Simulation summary

Q: What does r2SCAN+rVV10 give for ordered Ba₀.₅Sr₀.₅AuSb (P6̄m2)?
A: The heat of formation is -1.00 eV/atom.

Task: estimate the DFT (r2SCAN) result for La₅NS₄ (R3̄m).
Answer: ρ 5.79 g cm⁻³, energy relative to competing phases 24 meV per atom, atomisation energy per atom 5.86 eV/atom and density of states at the Fermi level 0.45 per eV per atom

Q: What does DFT (r2SCAN) give for L21 InZrAu₂?
A: The heat of formation is -0.52 eV/atom.

Task: estimate the r2SCAN, of the electrons alone, at long wavelengths result for NaCs₂BAs₂ (Immm).
Answer: birefringence Δn 0.559 and refractive index 2.166

Q: What does DFT (r2SCAN) give for Ag3YCl6 (R-3)?
A: The ρ is 4.13 g cm⁻³, the energy relative to competing phases is 10 meV per atom and the atomisation energy per atom is 3.48 eV/atom.

Task: estimate the DFT (PBE) result for Sc₅Si₃ (P6₃/mcm).
Answer: magnetic moment 0.00 μ_B/atom

Q: What does hybrid DFT (HSE06) give for Pb2OF2 (Ibam)?
A: The calculated E_g^dir is 4.11 eV.

Task: estimate the DFT (r2SCAN) result for Na₃SbO₃ (I4̄3m).
Answer: m*_DOS,e 13.04 m_0, electron effective mass in the lightest direction 6.19 m_0, electron effective mass in the heaviest direction 6.19 m_0, energy separation to the next conduction band at the CBM 0.12 eV, hole density-of-states effective mass 18.60 m_0 and hole effective mass in the lightest direction 6.62 m_0